With r2SCAN+SOC, we obtain for the neutral Rh vacancy (V_Rh) in Rh6In3B2Sn2 in P-62m (relative to the pure elements, supercell of 26 atoms) (remark: doubtful: it includes the strain energy of another functional's geometry) a formation energy of 1.93 eV.
Calculations on the neutral Si vacancy (Vac_Si) (next to 8 Si, 2 Ti, 1 V and 1 Zr) in ZrTi2VSi8 in Amm2 (relative to the pure elements, supercell of 36 atoms) with PET-OMAD-S (machine-learned potential) yield a formation energy of 1.34 eV.
Calculations on the neutral Cd self-interstitial (Cd_i) in Pb4CdSTe4 in P-1 (relative to the pure elements, supercell of 30 atoms) with r2SCAN+SOC (remark: doubtful: it includes the strain energy of another functional's geometry) yield a formation energy of 1.35 eV.
Calculations on a neutral Mg-on-Cu antisite defect (Mg_Cu) (6-fold site) in MgCu5 in F-43m (48-atom cell, Cu-rich growth conditions) with PET-MAD-S 1.6 (machine-learned potential) yield a formation energy of 0.46 eV.
With SOGGA11, we obtain for a neutral Si-on-Mo antisite (15-fold site) in Mo9NiSi6 in C2 (32-atom cell, from the pure elements) (remark: doubtful: it includes the strain energy of another functional's geometry) a formation energy of 1.50 eV.
Calculations on a neutral Te-on-Mo antisite defect (Te_Mo) (site 1 of 3) in TaMo3Se6Te2 in Cm (relative to the pure elements, supercell of 24 atoms) with hybrid DFT (HSE06) (remark: doubtful: it includes the strain energy of another functional's geometry) yield a formation energy of 4.18 eV.
Calculations on the neutral Sb self-interstitial (Sb_i) in In7P6Sb in P1 (relative to the pure elements, supercell of 28 atoms) with optB88-vdW (remark: doubtful: it includes the strain energy of another functional's geometry) yield a formation energy of 3.28 eV.
With r2SCAN+SOC, we obtain for the neutral Sn self-interstitial (Sn_i) in Ba2AgZn3Sn4 in P-4m2 (relative to the pure elements, supercell of 30 atoms) (remark: doubtful: it includes the strain energy of another functional's geometry) a formation energy of 1.91 eV.
Calculations on a neutral O vacancy (site 1 of 4) in Mg7CuO8 in P4/mmm (64-atom cell, from the pure elements) with MACE-MPA-0 (machine-learned potential) yield a formation energy of 5.20 eV.
Calculations on the neutral Mg vacancy (V_Mg) in BaMg4Ge3 in P4/mmm (relative to the pure elements, supercell of 32 atoms) with DFT (r2SCAN) yield a formation energy of 1.39 eV.
Calculations on the neutral Ir vacancy (V_Ir) (next to 4 Al and 7 Cu) in Ir2Cu3Al3 in P3m1 (relative to the pure elements, supercell of 32 atoms) with MACE-MPA-0 (machine-learned potential) yield a formation energy of 1.29 eV.
With DFT (r2SCAN), we obtain for a neutral Ti-on-Ta antisite defect (Ti_Ta) (site 1 of 2) in TiTa2NbC3 in R3m (relative to the pure elements, supercell of 28 atoms) a formation energy of -0.68 eV.
Calculations on the neutral Cu vacancy (V_Cu) (next to 6 Cu and 6 Pt) in Pt2Cu3 in P4_2/m (40-atom cell, Cu-rich growth conditions) with optB88-vdW (remark: doubtful: it includes the strain energy of another functional's geometry) yield a formation energy of 1.49 eV.
Calculations on the neutral N vacancy (V_N) (site 5 of 5) in Nb5WCN5 in Cm (relative to the pure elements, supercell of 36 atoms) with hybrid DFT (HSE06) (remark: doubtful: it includes the strain energy of another functional's geometry) yield a formation energy of 2.80 eV.
Calculations on a neutral Te vacancy (3-fold site) in InBi2Te4 in R-3m (28-atom cell, from the pure elements) with MACE-MPA-0 (machine-learned potential) (remark: doubtful: it includes the strain energy of another functional's geometry) yield a formation energy of 1.29 eV.
Calculations on a neutral Mg-on-Zn antisite defect (Mg_Zn) (site 1 of 3) in MgZn3SSe3 in Cm (relative to the pure elements, supercell of 32 atoms) with DFT (PBEsol) yield a formation energy of -1.07 eV.
With DFT (r2SCAN), we obtain for a neutral P vacancy (site 4 of 6) in Ga7P6Sb in R3m (42-atom cell, from the pure elements) a formation energy of 3.87 eV.
Calculations on a neutral S-on-Hf antisite defect (S_Hf) in a sheet of Hf2TiS6 (relative to the pure elements, supercell of 36 atoms) with SevenNet-l3i5 (machine-learned potential) yield a formation energy of 6.38 eV.
Calculations on a neutral Hf-on-Zn antisite in ZnHfN2 in I-42d (32-atom cell, from the pure elements) with DFT (PBEsol) (remark: doubtful) yield a formation energy of -0.98 eV.
With hybrid DFT (HSE06), we obtain for the neutral Pd vacancy (V_Pd) (next to 3 Au and 9 Pd) in ZrPd6Au2 in C2/m (relative to the pure elements, supercell of 36 atoms) (remark: doubtful: it includes the strain energy of another functional's geometry) a formation energy of 1.47 eV.
Calculations on the neutral Zn vacancy (V_Zn) in Sr4Zn in Pm-3m (35-atom cell, Sr-rich growth conditions) with DFT (LDA) (remark: doubtful: it includes the strain energy of another functional's geometry) yield a formation energy of 1.05 eV.
With hybrid DFT (HSE06), we obtain for the neutral Lu vacancy (V_Lu) in Cs2LuAgCl6 in Fm-3m (relative to the pure elements, supercell of 40 atoms) (remark: doubtful: it includes the strain energy of another functional's geometry) a formation energy of 10.83 eV.
With PET-MAD-S 1.6 (machine-learned potential), we obtain for a neutral Ti-on-Ru antisite defect (Ti_Ru) (site 2 of 2) in Ti8Ru3Pd in P4/mmm (relative to the pure elements, supercell of 48 atoms) a formation energy of 2.26 eV.
With DFT (PBEsol), we obtain for the neutral La vacancy (V_La) in La2Pd2Cu in Immm (relative to the pure elements, supercell of 40 atoms) a formation energy of 2.03 eV.